| Compound | Space group | Method | Complexity factor Nv*K* for n-type doping of 10²¹ carriers/cm³ at 600 K | Nv*K* at 600 K for a hole density of 10²¹ cm⁻³ |
|---|---|---|---|---|
| ThCu₂P₂ | No. 164 | DFT-r2SCAN | 3.2 | 4.8 |